Calculated properties

When Sc on Si's site at the C core of the basal 30° Shockley partial in hexagonal silicon carbide (SiC) (P6$_{3}$mc) (4H polytype, Burgers vector 1/3⟨1-100⟩, line along ⟨11-20⟩, glide plane (0001), core structure: glide set, with its core atoms paired along the line, one defect per 12.3 Å of line) is calculated with r²SCAN (remark: this method missed its lab check in Si), the binding energy to the dislocation (positive = attractive) at a Fermi level 0.44 eV above the VBM is 1.33 eV and the binding energy to the dislocation (positive = attractive) at a Fermi level 1.85 eV above the VBM is 0.96 eV.